Task: estimate the r2SCAN+rVV10 shifted to the HSE06 gap result for NH4NaPO3F·H2O (Pc).
Answer: refractive index n at 5° from [100] (λ = 589 nm) 1.48, refractive index n along [010] at λ = 589 nm 1.48 and index of refraction at 589 nm almost perpendicular to the ab-plane 1.50

Q: What does r2SCAN shifted to the HSE06 gap give for Na3Er(PO4)2 (C2/m)?
A: The refractive index at 19° from [001] at a wavelength of 589 nm is 1.60, the refractive index n along [010] at λ = 589 nm is 1.61 and the refractive index n at 19° from [100] (λ = 589 nm) is 1.62.

Task: estimate the r2SCAN+rVV10 shifted to the HSE06 gap result for WO2Br2 (Cc).
Answer: refractive index n along [010] at λ = 589 nm 2.42, n_c(589 nm) 2.64 and refractive index at 589 nm normal to the bc plane 3.56

Task: estimate the r2SCAN shifted to the HSE06 gap result for high-temperature BaGeO3.
Answer: refractive index along the a axis at 589 nm 1.74, refractive index n along [010] at λ = 589 nm 1.77 and n_c(589 nm) 1.77
Experiment gives BaGeO3 (hexagonal) a refractive index of 1.678 (at 589 nm, least principal value) and a refractive index of 1.726 (at 589 nm, greatest principal value).

Q: What does r2SCAN shifted to the HSE06 gap give for CaSnTeO6 (P-31c)?
A: The n_⊥c (λ = 589 nm) is 1.86 and the n_c(589 nm) is 1.79.

Q: What does r2SCAN+rVV10 shifted to the HSE06 gap give for SrHgNpBr6 (P312)?
A: The n_⊥c (λ = 589 nm) is 1.94 and the n_c(589 nm) is 1.89.

Q: What does r2SCAN+rVV10 shifted to the HSE06 gap give for SrSn2Se3 (Immm)?
A: The refractive index along the a axis at 589 nm is 4.96, the refractive index n along [010] at λ = 589 nm is 3.98 and the n_c(589 nm) is 4.17.

Q: What does r2SCAN+U+rVV10 shifted to the HSE06 gap give for CoSiF6·6H2O (P-1)?
A: The refractive index at 589 nm for light polarized at 42° to b is 1.42, the refractive index at 32° from [001] at a wavelength of 589 nm is 1.43 and the refractive index at 589 nm for light polarized at 57° to b is 1.44.

Task: estimate the r2SCAN shifted to the HSE06 gap + spin-orbit coupling result for rhombohedral AgBiSe2.
Answer: n_⊥c (λ = 589 nm) 5.90 and n_c(589 nm) 6.28

Q: What does r2SCAN shifted to the HSE06 gap give for Li4IrTcO6 (C2)?
A: The index of refraction at 589 nm almost perpendicular to the ab-plane is 2.23, the refractive index n at 3° from [100] (λ = 589 nm) is 2.57 and the refractive index n along [010] at λ = 589 nm is 3.50.

Q: What does r2SCAN+U shifted to the HSE06 gap give for KMnH2BP2O9 (P21/c)?
A: The refractive index at 34° from [001] at a wavelength of 589 nm is 1.56, the refractive index n along [010] at λ = 589 nm is 1.58 and the refractive index n at 15° from [100] (λ = 589 nm) is 1.60.

Q: What does r2SCAN shifted to the HSE06 gap give for Tm6UO12 (R-3)?
A: The n_⊥c (λ = 589 nm) is 2.01 and the n_c(589 nm) is 1.96.

Q: What does r2SCAN+rVV10 shifted to the HSE06 gap give for Cs3KTh2S6 (C2/m)?
A: The n_c(589 nm) is 2.12, the refractive index n along [010] at λ = 589 nm is 2.22 and the refractive index at 589 nm normal to the bc plane is 2.23.

Task: estimate the r2SCAN+rVV10 shifted to the HSE06 gap result for CdIrBr6 (C2/m).
Answer: refractive index n at 22° from [100] (λ = 589 nm) 1.76, refractive index n along [010] at λ = 589 nm 1.67 and refractive index at 42° from [001] at a wavelength of 589 nm 2.17

Q: What does r2SCAN shifted to the HSE06 gap give for Cs2KIn3F12 (R-3m)?
A: The n_⊥c (λ = 589 nm) is 1.44 and the n_c(589 nm) is 1.46.

Q: What does r2SCAN shifted to the HSE06 gap give for SrB2Se4 (P21/c)?
A: The refractive index n at 54° from [100] (λ = 589 nm) is 2.43, the refractive index at 34° from [001] at a wavelength of 589 nm is 2.47 and the refractive index n along [010] at λ = 589 nm is 2.51.